Computed values

Calculations on Cs2SiCl5Br (I4mm) with PBE0 yield a computed band gap of 4.9 eV.